DFT results

* Cs₂UBr₆ in I4/mmm: r²SCAN+rVV10 (remark: the magnetic order is undecided) maximum atomic magnetic moment μ_max 1.98 Bohr magnetons, saturation magnetic polarisation Js 0.00 T, energy of the lowest non-ferromagnetic order relative to the ferromagnetic state 0.0 meV per magnetic atom
* GdZnAlTe₄ in Pnma: r²SCAN+rVV10 (remark: the magnetic order is undecided) maximum atomic magnetic moment μ_max 7.02 Bohr magnetons, saturation magnetic polarisation Js 0.00 T, energy of the lowest non-ferromagnetic order relative to the ferromagnetic state 0.0 meV per magnetic atom
* MnCu in Pnma: r2SCAN meta-GGA maximum atomic magnetic moment μ_max 3.77 Bohr magnetons, saturation magnetic polarisation Js 0.00 T, absolute value of the spin polarization at EF 0.0 %, energy of the lowest non-ferromagnetic order relative to the ferromagnetic state -161 meV per magnetic atom
* Sc₄P in Pbcm: r2SCAN meta-GGA maximum atomic magnetic moment μ_max 0.24 Bohr magnetons, saturation magnetic polarisation Js 0.10 T, absolute value of the spin polarization at EF 29 %, energy of the lowest non-ferromagnetic order relative to the ferromagnetic state 11 meV per magnetic atom
* CoMnF₄ in I4₁md: r²SCAN+U+rVV10 maximum atomic magnetic moment μ_max 4.21 Bohr magnetons, saturation magnetic polarisation Js 0.00 T, energy of the lowest non-ferromagnetic order relative to the ferromagnetic state -21 meV per magnetic atom
* antiperovskite Mn₃HgN: r2SCAN meta-GGA maximum atomic magnetic moment μ_max 3.42 Bohr magnetons, saturation magnetic polarisation Js 0.61 T, absolute value of the spin polarization at EF 32 %, energy of the lowest non-ferromagnetic order relative to the ferromagnetic state -29 meV per magnetic atom
* Rb₂GaCrCl₆ in Fm3̄m: r²SCAN+U maximum atomic magnetic moment μ_max 2.87 Bohr magnetons, saturation magnetic polarisation Js 0.00 T, energy of the lowest non-ferromagnetic order relative to the ferromagnetic state -19 meV per magnetic atom
* VSO₃ in Pnma: GGA-PBE maximum atomic magnetic moment μ_max 2.19 Bohr magnetons, saturation magnetic polarisation Js 0.00 T, energy of the lowest non-ferromagnetic order relative to the ferromagnetic state -28 meV per magnetic atom
* Gd₂CoGe₂ in C2/m: r2SCAN meta-GGA maximum atomic magnetic moment μ_max 7.27 Bohr magnetons, saturation magnetic polarisation Js 1.57 T, absolute value of the spin polarization at EF 44 %, energy of the lowest non-ferromagnetic order relative to the ferromagnetic state -22 meV per magnetic atom
* Mn(HPO₄)(OH) in Cc: r²SCAN+U+rVV10 maximum atomic magnetic moment μ_max 3.34 Bohr magnetons, saturation magnetic polarisation Js 0.00 T, energy of the lowest non-ferromagnetic order relative to the ferromagnetic state -1 meV per magnetic atom
* Mn₂Ga₂O₇ in Fd3̄m: r2SCAN meta-GGA maximum atomic magnetic moment μ_max 2.50 Bohr magnetons, saturation magnetic polarisation Js 0.67 T, energy of the lowest non-ferromagnetic order relative to the ferromagnetic state 13 meV per magnetic atom
* Ag₂Ni₂TiO₅ in Pm: r²SCAN+U (remark: the magnetic order is undecided) maximum atomic magnetic moment μ_max 1.67 Bohr magnetons, saturation magnetic polarisation Js 0.20 T, energy of the lowest non-ferromagnetic order relative to the ferromagnetic state -14 meV per magnetic atom